With LDA, we obtain for an uncharged 180° domain wall in an SnS-type monolayer of PbGeS$_{2}$ (Ge and S above, Pb and S below) (initialized with the wall between two rows, supercell of 10 cells with two walls) (remark: not checked against measurements; the wall may be at a saddle, and functionals differ widely) a σ$_{DW}$ (negative if stripe domains are more stable) of 40.78 meV/Å, a w$_{DW}$ from the steepest inter-row gradient of 4.0 angstrom and a maximum polar displacement between domain walls normalized to the single-domain value of 1.02.